DFT results

Calculations on Ti5NbRh6 (Immm) with r2SCAN yield a K0 of 212 GPa.